DFT results

YAG (YAG), Ga replacing Y ($\mathrm{Ga_{Y}}$) | DD-RSH-CAM (remark: a charge may not be stable; the carriers may be the host's own; the host's gap may be too wide) | charge-state transition level (3+/2+) referenced to the VBM 1.39 eV | charge-state transition level (3+/2+) under the CBM 6.70 eV | charge-state transition level (2+/+) referenced to the VBM 1.50 eV | charge-state transition level (2+/+) under the CBM 6.59 eV
silicon, O substitutional ($\mathrm{O_{Si}}$), in its lowest form at each charge | HSE06 hybrid DFT | charge-state transition level (0/-) referenced to the VBM 0.90 eV | pressure dependence of the (0/-1) level above E$_{V}$, d(E$_{T}$ − E$_{V}$)/dP 26 meV/GPa | pressure dependence of the (0/-1) level depth below E$_{C}$, d(E$_{C}$ − E$_{T}$)/dP -43 meV/GPa [lab value: Si (Fd-3m): defect level above the valence band 0.41 eV (for O, acceptor, one of two levels)]
IGZO (P2/m), vanadium replacing Ga, with its cations ordered, in its lowest form at each charge | DD-r²SCAN (remark: not checked against measurements) | charge-state transition level (+/0) referenced to the VBM 2.83 eV | pressure dependence of the (+1/0) level above E$_{V}$, d(E$_{T}$ − E$_{V}$)/dP -4 meV/GPa | pressure dependence of the (+1/0) level depth below E$_{C}$, d(E$_{C}$ − E$_{T}$)/dP 27 meV/GPa
ordered Hf$_{0.5}$Zr$_{0.5}$O$_{2}$ (P$\bar{1}$), B replacing Hf ($\mathrm{B_{Hf}}$), an ordered alloy | HSE06 hybrid DFT (remark: the host's gap may be too narrow; not checked against measurements) | charge-state transition level (3+/-) referenced to the VBM 0.98 eV | charge-state transition level (3+/-) under the CBM 4.47 eV
3C-silicon carbide (F$\bar{4}$3m), W replacing Si ($\mathrm{W_{Si}}$), in its lowest form at each charge | r2SCAN meta-GGA (remark: not checked against measurements) | charge-state transition level (+/0) referenced to the VBM 1.36 eV | pressure dependence of the (+1/0) level above E$_{V}$, d(E$_{T}$ − E$_{V}$)/dP 8 meV/GPa | pressure dependence of the (+1/0) level depth below E$_{C}$, d(E$_{C}$ − E$_{T}$)/dP -11 meV/GPa [lab value: SiC (4H, P63mc): defect level below the conduction band 1.45 eV (for W, deep donor (+/0), approximate optical photoionization threshold, photo-induced absorption threshold)]
3R-molybdenum disulfide, Ta interstitial defect ($\mathrm{Ta_{i}}$) | G0W0@r²SCAN + r²SCAN+rVV10 relaxation energies (remark: a lower state may be missing; spin-orbit coupling matters here, and is left out; less sure for a partly filled d or f shell; a charge may not be stable; not converged with the cell's size; not checked against measurements) | charge-state transition level (2+/+) referenced to the VBM 0.53 eV
Nb_Se defect in a free-standing 2H-WSe$_{2}$ monolayer | dielectric-dependent range-separated hybrid r²SCAN (remark: such values missed their lab check) | charge-state transition level (+/0) referenced to the VBM 1.05 eV | charge-state transition level (+/0) under the CBM 1.53 eV | (+1/0) charge transition level relative to the vacuum level -4.72 eV | charge-state transition level (0/-) referenced to the VBM 2.32 eV | charge-state transition level (0/-) under the CBM 0.26 eV | (0/-1) charge transition level relative to the vacuum level -3.45 eV
wurtzite GaN (P63mc), vacancy of Ga next to interstitial H, net spin 1 μB at charge -1 and 0 μB at charge -2 | r2SCAN meta-GGA (remark: this method missed its lab check) | charge-state transition level (-/2-) referenced to the VBM 1.27 eV | charge-state transition level (-/2-) under the CBM 1.10 eV
monoclinic hafnium oxide, Mo replacing Hf ($\mathrm{Mo_{Hf}}$), in its lowest form at each charge | r2SCAN meta-GGA (remark: not checked against measurements) | charge-state transition level (+/0) referenced to the VBM 2.02 eV | pressure dependence of the (+1/0) level above E$_{V}$, d(E$_{T}$ − E$_{V}$)/dP 13 meV/GPa | pressure dependence of the (+1/0) level depth below E$_{C}$, d(E$_{C}$ − E$_{T}$)/dP -8 meV/GPa
2V_S (adjacent, same sublayer) in free-standing monolayer 1T-ZrS$_{2}$ | rev-vdW-DF2 (remark: a shallow level, mostly set by the cell's size; depends on the cell's size; such values missed their lab check) | charge-state transition level (+/0) referenced to the VBM 0.93 eV | charge-state transition level (+/0) under the CBM 0.21 eV | (+1/0) charge transition level relative to the vacuum level -5.67 eV
baddeleyite (zirconia), Ca replacing Zr ($\mathrm{Ca_{Zr}}$), net spin 1 μB at charge -1 and 0 μB at charge -2 | HSE06 hybrid DFT (remark: one charge is never the lowest (negative U)) | charge-state transition level (-/2-) referenced to the VBM 0.88 eV | charge-state transition level (-/2-) under the CBM 4.41 eV
beta-silicon nitride (P6$_{3}$/m), Ta replacing Si ($\mathrm{Ta_{Si}}$), in its lowest form at each charge | HSE06 hybrid DFT (remark: the spin is unsure; not checked against measurements) | charge-state transition level (0/-) referenced to the VBM 4.32 eV | pressure dependence of the (0/-1) level above E$_{V}$, d(E$_{T}$ − E$_{V}$)/dP 7 meV/GPa | pressure dependence of the (0/-1) level depth below E$_{C}$, d(E$_{C}$ − E$_{T}$)/dP 7 meV/GPa
Se adatom on freestanding monolayer 1T-ZrSe$_{2}$ | HSE06 hybrid DFT (remark: the defect holds the carrier little better than the perfect sheet does; the carrier is lower when delocalised; one charge is never the lowest in HSE06 (negative U); such values missed their lab check) | charge-state transition level (+/0) referenced to the VBM -0.31 eV | charge-state transition level (+/0) under the CBM 1.52 eV | (+1/0) charge transition level relative to the vacuum level -6.49 eV
substitutional CH$_{3}$ on the S site in a freestanding 2H-WS$_{2}$ monolayer | rev-vdW-DF2 (remark: the same atoms are lower as another defect; such values missed their lab check) | charge-state transition level (+/0) referenced to the VBM 1.00 eV | charge-state transition level (+/0) under the CBM 0.87 eV | (+1/0) charge transition level relative to the vacuum level -4.93 eV | charge-state transition level (0/-) referenced to the VBM 1.68 eV | charge-state transition level (0/-) under the CBM 0.18 eV | (0/-1) charge transition level relative to the vacuum level -4.25 eV
Cl adatom on freestanding monolayer 1T-HfS$_{2}$ | r²SCAN+rVV10 (remark: one charge is never the lowest in HSE06 (negative U); such values missed their lab check) | charge-state transition level (+/0) referenced to the VBM 0.92 eV | charge-state transition level (+/0) under the CBM 0.70 eV | (+1/0) charge transition level relative to the vacuum level -5.79 eV | charge-state transition level (0/-) referenced to the VBM 0.25 eV | charge-state transition level (0/-) under the CBM 1.37 eV | (0/-1) charge transition level relative to the vacuum level -6.46 eV
rutile tin dioxide (P4$_{2}$/mnm), W interstitial defect ($\mathrm{W_{i}}$) | G0W0@r²SCAN + r²SCAN relaxation energies (remark: a lower state may be missing; spin-orbit coupling matters here, and is left out; less sure for a partly filled d or f shell; an unsure finite-size correction; the host's gap may be too narrow; not converged with the cell's size; not checked against measurements) | charge-state transition level (4+/3+) referenced to the VBM 2.06 eV
substitutional CO on the Te site in a freestanding 2H-MoTe$_{2}$ monolayer | r²SCAN+rVV10 (remark: such values missed their lab check) | charge-state transition level (+/0) referenced to the VBM -0.16 eV | charge-state transition level (+/0) under the CBM 1.33 eV | (+1/0) charge transition level relative to the vacuum level -5.23 eV | charge-state transition level (0/-) referenced to the VBM 0.90 eV | charge-state transition level (0/-) under the CBM 0.27 eV | (0/-1) charge transition level relative to the vacuum level -4.18 eV
rhombohedral lithium niobate (R3c), W replacing Li ($\mathrm{W_{Li}}$) | DD-RSH-CAM (remark: spin-orbit coupling matters here, and is left out; less sure for a partly filled d or f shell; an unsure finite-size correction) | charge-state transition level (5+/4+) referenced to the VBM 4.11 eV | charge-state transition level (5+/4+) under the CBM 2.19 eV
zinc-blende boron nitride, O replacing N ($\mathrm{O_{N}}$) | DD-RSH-CAM (remark: a lower state may be missing; this method missed its lab check) | charge-state transition level (+/-) referenced to the VBM 5.88 eV | charge-state transition level (+/-) under the CBM 0.67 eV
α-Ga2O3 (R-3c), interstitial Mo | r²SCAN with HSE06 band edges (remark: a lower state may be missing; less sure for a partly filled d or f shell; an unsure finite-size correction; the host's gap may be too narrow; the guest may have taken a host atom's site) | charge-state transition level (6+/5+) referenced to the VBM 1.43 eV | charge-state transition level (6+/5+) under the CBM 3.21 eV | charge-state transition level (5+/4+) referenced to the VBM 1.92 eV | charge-state transition level (5+/4+) under the CBM 2.72 eV | charge-state transition level (4+/3+) referenced to the VBM 2.72 eV | charge-state transition level (4+/3+) under the CBM 1.91 eV
YAl3N4 (Cm), Fe on Y's site, an ordered alloy | DD-RSH-CAM (remark: less sure for a partly filled d or f shell; this method missed its lab check) | charge-state transition level (+/0) referenced to the VBM 0.80 eV | charge-state transition level (+/0) under the CBM 3.47 eV | charge-state transition level (0/-) referenced to the VBM 3.65 eV | charge-state transition level (0/-) under the CBM 0.62 eV
substitutional O at the N site in a freestanding β-ZrNCl monolayer | r²SCAN+rVV10 (remark: a shallow level, mostly set by the cell's size; depends on the cell's size; such values missed their lab check) | charge-state transition level (+/0) referenced to the VBM 1.86 eV | charge-state transition level (+/0) under the CBM 0.33 eV | (+1/0) charge transition level relative to the vacuum level -5.08 eV
α-quartz silica (P3$_{2}$21), H-As pair ($\mathrm{H_{i}}$–$\mathrm{As_{Si}}$), net spin 1 μB at charge -1 and 0 μB at charge -2, in a metastable form at charge -1 | HSE06 hybrid DFT (remark: one charge is never the lowest (negative U); the pair isn't bound at some charges) | charge-state transition level (-/2-) referenced to the VBM 6.34 eV | charge-state transition level (-/2-) under the CBM 1.48 eV
wurtzite AlN (P63mc), Hg on Al's site, net spin 2 μB at charge +1 and 1 μB at charge 0 | DD-r²SCAN | charge-state transition level (+/0) referenced to the VBM 1.06 eV | charge-state transition level (+/0) under the CBM 5.58 eV
MgO (Fm-3m), Sn on Mg's site, in its lowest form at each charge | HSE06 hybrid DFT (remark: not checked against measurements) | charge-state transition level (2+/0) referenced to the VBM 4.49 eV | pressure dependence of the (+2/0) level above E$_{V}$, d(E$_{T}$ − E$_{V}$)/dP 28 meV/GPa | pressure dependence of the (+2/0) level depth below E$_{C}$, d(E$_{C}$ − E$_{T}$)/dP 36 meV/GPa
substitutional nitrogen impurity (N_O) in amorphous In-Ga-Zn-O of composition In:Ga:Zn = 10:1:1, at an O site originally bonded to Zn at 2.03 Å, In at 2.13 Å, In at 2.16 Å, In at 2.37 Å | r2SCAN meta-GGA (remark: a learned potential made the glass; not checked against measurements, and a related check on crystals missed; one site in one model; includes a lasting rearrangement of the glass) | charge-state transition level (+/-) referenced to the VBM 0.68 eV
anatase TiO2 (I41/amd), N on O's site next to N on O's site, in its lowest form at each charge | r2SCAN meta-GGA (remark: the pair may not be bound; its two charges lie on unlike sites or axes; not checked against measurements) | charge-state transition level (2+/2-) referenced to the VBM 2.16 eV | pressure dependence of the (+2/-2) level above E$_{V}$, d(E$_{T}$ − E$_{V}$)/dP -14 meV/GPa | pressure dependence of the (+2/-2) level depth below E$_{C}$, d(E$_{C}$ − E$_{T}$)/dP 11 meV/GPa
alpha-alumina, Co replacing Al ($\mathrm{Co_{Al}}$), in its lowest form at each charge | r2SCAN meta-GGA (remark: not checked against measurements) | charge-state transition level (+/0) referenced to the VBM 0.83 eV | pressure dependence of the (+1/0) level above E$_{V}$, d(E$_{T}$ − E$_{V}$)/dP -1 meV/GPa | pressure dependence of the (+1/0) level depth below E$_{C}$, d(E$_{C}$ − E$_{T}$)/dP 51 meV/GPa
Te_W defect in a free-standing 2H-WTe$_{2}$ monolayer | rev-vdW-DF2 (remark: such values missed their lab check) | charge-state transition level (+/0) referenced to the VBM -0.03 eV | charge-state transition level (+/0) under the CBM 1.13 eV | (+1/0) charge transition level relative to the vacuum level -4.93 eV | charge-state transition level (0/-) referenced to the VBM 0.77 eV | charge-state transition level (0/-) under the CBM 0.32 eV | (0/-1) charge transition level relative to the vacuum level -4.12 eV